formula & symmetry & case & expt. & theory & remark & result \\
\hline
SrPd$_2$Au$_4$ & No. 139 & - & - & DFT (PBEsol) & - & calculated band gap 0.00 eV \\
SrPb$_2$Br$_5$Cl & No. 8 & on the lattice of CaPb2Br5Cl & - & SCAN+rVV10 & - & calculated smallest direct gap 3.715 eV \\
Sn$_3$C & No. 164 & - & - & DFT (PBEsol) & - & density of states within about 0.2 eV of the Fermi level 0.428 states/eV per atom \\
LiIrSSe & R3m & - & - & MS-PBEl & - & volume 21.1 Å³/atom \\
ZnLa$_2$SiO$_6$ & No. 148 & - & - & hybrid DFT (HSE06) & - & calculated smallest direct gap 5.928 eV \\
Sb$_6$GaP$_3$As$_4$ & No. 160 & on the lattice of In6GaP3As4 & - & PET-OMat-S (machine-learned potential) & without LO-TO splitting & top optical phonon 218 cm-1 \\
SrAu$_2$Al & No. 166 & on the lattice of SrPt2Al & - & DFT (r2SCAN) & - & mean distance to the nearest neighbour 2.746 Å; mean distance from the Au site to its 6 nearest neighbours 2.705 Å \\
Mo$_4$Ru & No. 87 & - & - & PET-OMat-S (machine-learned potential) & - & energy of formation 0.09 eV/atom \\
Mn$_2$RuC$_6$As$_6$ & No. 162 & - & - & DFT (PBEsol) & - & energy of formation 1.39 eV/atom \\
BaPtAs$_2$O$_8$ & No. 12 & - & - & hybrid DFT (HSE06) & - & calculated band gap 3.34 eV \\
double perovskite Sr$_2$AlNbO$_6$ & - & +1.6% uniaxial strain along [110], other dimensions held & - & r2SCAN+D3(BJ)-ATM & - & energy relative to the unstrained cell 3.204 meV/atom; uniaxial stress, positive in tension 5.377 GPa \\
GeHf$_3$O$_8$ & No. 10 & - & - & PET-OMAD-S (machine-learned potential) & - & shear modulus (Hill average) 103.7 GPa; Young's modulus (Hill average) 268.2 GPa; Poisson's ratio (Hill average) 0.293; longitudinal speed of sound in a polycrystal 6.362 km/s; transverse speed of sound in a polycrystal 3.441 km/s; elastic Debye temperature 504.6 K \\
ordered CaCuAs$_{0.5}$Sb$_{0.5}$ & No. 187 & -2.4% biaxial strain in the (10-10) plane & - & MACE-MPA-0 (machine-learned potential) & - & volume 21.3 Å³/atom \\
Cu$_2$CdSiS$_2$Se$_2$ & No. 42 & - & - & SevenNet-l3i5 (machine-learned potential) & - & shear modulus (Hill average) 21.70 GPa; Young's modulus (Hill average) 58.50 GPa; Poisson's ratio (Hill average) 0.348; longitudinal speed of sound in a polycrystal 4.413 km/s; transverse speed of sound in a polycrystal 2.132 km/s; elastic Debye temperature 257.4 K \\
TiW$_2$Sb & No. 131 & - & - & DFT (r2SCAN) & - & energy of formation 0.04 eV/atom \\
wurtzite GaN & - & - & band gap = 3.5 eV (hexagonal, 0 K) & hybrid DFT (HSE06) & - & calculated smallest direct gap 3.243 eV \\